Formula & Case & Theory & Remark & Result \\
\hline
gaseous GeH3(vinyl)⁺ & doublet, cation of: vinylgermane & ωB97X-D3(BJ) & - & highest net Hirshfeld spin carried by any one H atom bonded only to the central Ge 0.05; Hirshfeld spin population of the vinyl group 0.88 \\
gaseous GeH3(OtBu)⁻ & doublet, anion of: (tert-butoxy)germane & ωB97X-D3(BJ) & the ion is at best metastable & highest net Hirshfeld spin carried by any one H atom bonded only to the central Ge 0.18; Hirshfeld ρ$_{spin}$(OtBu) 0.25 \\